DFT results

compound  symmetry  theory  energy of the chalcopyrite polymorph relative to this structure [meV/atom]
TiScN2  R-3m  r2SCAN meta-GGA  351